Calculations on LiCd<sub>2</sub>Ti<sub>6</sub>C<sub>3</sub> (Cm) with PET-OMat-S (machine-learned potential) yield a modulus of rigidity (Hill average) of 49.37 GPa, an aggregate Young's modulus Y (VRH) of 126.7 GPa, a Γ-point frequency of the computational cell's topmost phonon branch of 671.1 cm⁻¹, an E<sub>mix</sub> (ref. LiTi<sub>2</sub>C and CdTi<sub>2</sub>C, both R3m) of -33.22 meV per atom, an isotropic Poisson ratio (VRH) of 0.283 and a polycrystalline P-wave velocity of 5.651 km s⁻¹.
Calculations on MoPt<sub>4</sub> (I4/m) with MEAM (force field) yield a lowest optical phonon frequency at Γ (imaginary shown as negative) of 106.6 cm⁻¹.
Calculations on HfAl7 (Fm-3m) with PET-OMat-S (machine-learned potential) yield a polycrystalline P-wave velocity of 5.936 km s⁻¹, a transverse sound velocity v<sub>t</sub> of the polycrystalline aggregate of 3.101 km s⁻¹ and an elastic-constant Debye temperature T<sub>D</sub> of 400.6 K.
With MACE-MPA-0 (machine-learned potential), we obtain for ordered RuGa<sub>0.5</sub>Al<sub>0.5</sub> (P4/mmm) (remark: without LO-TO splitting) a maximum zone-center phonon frequency (no LO-TO splitting) of 294 cm⁻¹.